compound & symmetry & system & method & remark & result \\
\hline
the gas-phase oxidative addition RhCp(CO) + HF → RhHCpF(CO) & - & - & ωB97M-V//ωB97X-D3(BJ) & this method missed its lab check on activation energies & activation enthalpy ΔH‡ at 298 K for the singlet pathway from isolated reactants 9.6 kJ/mol \\
clean Si(001)-2×1 & - & reaction SiH2Br2(g) → SiH2Br* + Br* (dissociative adsorption; the two halves go to the two atoms of one dimer) at whichever two nearby dimer atoms give the lowest path (bare Si and bare Si), 2.36 nm² cell & transition-state theory on rev-vdW-DF2//r²SCAN+rVV10 & r2SCAN+rVV10 missed its lab check on barriers & log10 of the rate constant in s⁻¹ from the adsorbed state at 400 °C 11.0; log10 of the rate constant in s⁻¹ from the adsorbed state at 600 °C 11.3 \\
wurtzite AlN & P63mc, hexagonal & Zr at the Al position neighboring a N monovacancy (Zr_Al–V_N), charge +1, spin 1/2, about Cs symmetry, nucleus: Al with 4 N at 1.88 to 1.96 Å, 4.75 Å from the atom with the most spin & PBEsol on HSE06 geometries & - & ²⁷Al quadrupolar coupling constant 6.37 MHz; atomic spin population (Voronoi partitioning) 0.006 electrons \\
gas-phase reaction RhF6 + CH3OH → Rh(CH3O)F5 + HF & - & - & PBE0-D3(BJ)//ωB97X-D3(BJ) & the same calculation in ωB97M-V missed its lab check on transition metals' reaction enthalpies; spin-contaminated; a ground state's spin is unsure & 298 K reaction enthalpy -111.3 kJ/mol \\
SiH2Cl2 adsorbed on bare Ni(100) & - & coverage 1.04 per nm², intact & r²SCAN+rVV10 & this method missed its lab check; at best metastable, as a reacted form is lower in r2SCAN+rVV10 & adsorption energy E_ads (negative = exothermic) -0.74 eV \\
bond scission in SiH3N(CH3)2* to give N(CH3)2* and SiH3* on Si-terminated NiSi2(111) with a pre-existing Cl adlayer of 8.7 atoms per nm² & - & 1.15 nm² cell & rev-vdW-DF2 & the surface itself rearranges & N-Si bond length in the transition state (breaking bond) 2.14 Å; ν‡ (magnitude of the imaginary frequency, fixed slab) 202 cm⁻¹; q_Bader(ads) at the TS -0.13 e; zero-point energy correction to the forward activation energy 0.06 eV \\
cubic GaAs (gallium arsenide) & F-43m, cubic & Ga-site P in the core of the 30° Ga-core Shockley partial, Burgers vector 1/6⟨112⟩, line along ⟨110⟩, glide plane (111), core structure: glide set, with its core atoms paired along the line, one defect per 16.0 Å of line & DFT (r2SCAN) & this method missed its lab check in Si & dislocation binding energy of the defect with charge 0, positive if attractive 1.42 eV \\
corundum (Al2O3) & - & interstitial Ta (Ta_i), net spin 2 μB at charge -1 and 1 μB at charge -2, in a metastable form at charge -2 & DD-r²SCAN & one charge is never the lowest (negative U); the spin is unsure; such barriers missed their lab check, and real ones can be far lower & electron capture barrier Eb (classical, CCD, initial charge state q = -1) 0.11 eV; Marcus activation energy for electron capture by the defect in charge state -1 0.10 eV \\